DFT results

Q: What does r2SCAN give for Ca<sub>2</sub>Ni<sub>16</sub>Zn (space group R3m, No. 160)?
A: The saturation magnetization is 0.43 T and the spin polarization at E<sub>F</sub> is -68 %.

Q: What does r2SCAN give for Eu<sub>3</sub>O<sub>7</sub>U (space group P-1, No. 2)?
A: The saturation magnetization is 1.33 T and the spin polarization at E<sub>F</sub> is 100 %.

Q: What does r2SCAN give for Au<sub>3</sub>CoY<sub>4</sub> (space group P4/mmm, No. 123)?
A: The saturation magnetization is 0.061 T and the spin polarization at E<sub>F</sub> is 8 %.

Task: estimate the r²SCAN+U+rVV10 result for K5V3Cl12 (space group P-62m).
Answer: saturation magnetization 0.18 T and spin polarization at E<sub>F</sub> 100 %

Q: What does r2SCAN give for Ir<sub>8</sub>LaSr<sub>3</sub> (space group R3m, No. 160)?
A: The saturation magnetization is 0.082 T and the spin polarization at E<sub>F</sub> is -25 %.

Q: What does r2SCAN give for Cr2As (space group P-62m)?
A: The saturation magnetization is 0.21 T and the spin polarization at E<sub>F</sub> is 43 %.

Task: estimate the r²SCAN+U result for Bi2CuRhO6 (space group P21/c).
Answer: saturation magnetization 0.001 T and spin polarization at E<sub>F</sub> 54 %

Task: estimate the r²SCAN+rVV10 result for Cl<sub>8</sub>Li<sub>2</sub>NpY (space group P2/m, No. 10).
Answer: saturation magnetization 0.15 T

Task: estimate the r²SCAN+rVV10 result for Cl<sub>6</sub>KTaTl (space group P-31c, No. 163).
Answer: saturation magnetization 0.043 T

Task: estimate the r2SCAN result for AsCrMn (space group F-43m, No. 216).
Answer: saturation magnetization 0.019 T and spin polarization at E<sub>F</sub> 77 %

Q: What does r²SCAN+U give for K2NiCl2F2 (space group C2/m)?
A: The saturation magnetization is 0.16 T.

Task: estimate the r2SCAN result for InSc<sub>2</sub>Ti (space group Ama2, No. 40).
Answer: saturation magnetization 0.37 T and spin polarization at E<sub>F</sub> 53 %

Q: What does r²SCAN+U give for Cl<sub>12</sub>KPu<sub>4</sub> (space group Im-3, No. 204)?
A: The saturation magnetization is 0.43 T and the spin polarization at E<sub>F</sub> is 100 %.

Q: What does r²SCAN+U give for KCe(CO3)2 (space group C2/c)?
A: The saturation magnetization is 0.082 T.

Task: estimate the r2SCAN result for Ba6PdAu (space group R-3).
Answer: saturation magnetization 0.016 T and spin polarization at E<sub>F</sub> -10 %

Task: estimate the r2SCAN result for Mn4Co8Ga3As (space group R-3m).
Answer: saturation magnetization 1.19 T and spin polarization at E<sub>F</sub> 47 %

Task: estimate the r2SCAN result for Cr<sub>5</sub>Se<sub>2</sub>Te<sub>6</sub> (space group C2/m, No. 12).
Answer: saturation magnetization 0.52 T and spin polarization at E<sub>F</sub> 57 %

Task: estimate the r2SCAN result for CoHfRhSc (space group F-43m, No. 216).
Answer: saturation magnetization 0.18 T and spin polarization at E<sub>F</sub> 68 %

Q: What does r2SCAN give for NbNi<sub>2</sub>Ti<sub>2</sub> (space group P4/mbm, No. 127)?
A: The saturation magnetization is 0.13 T and the spin polarization at E<sub>F</sub> is 14 %.

Q: What does r²SCAN+rVV10 give for the strontium manganese aluminum selenide Sr2MnAlSe5 (space group Cmc21)?
A: The saturation magnetization is 0.21 T and the spin polarization at E<sub>F</sub> is 100 %.

Q: What does r2SCAN give for Eu<sub>4</sub>FNa<sub>5</sub>O<sub>16</sub>Si<sub>4</sub> (space group I-4, No. 82)?
A: The saturation magnetization is 0.74 T.

Task: estimate the r2SCAN result for ScFeCo (space group Imma).
Answer: saturation magnetization 0.84 T and spin polarization at E<sub>F</sub> -32 %

Task: estimate the r2SCAN result for Cu<sub>2</sub>IrPt (space group R-3m, No. 166).
Answer: saturation magnetization 0.089 T and spin polarization at E<sub>F</sub> -27 %

Task: estimate the r²SCAN+rVV10 result for Cs2LiEuI6 (space group Fm-3m).
Answer: saturation magnetization 0.16 T and spin polarization at E<sub>F</sub> 76 %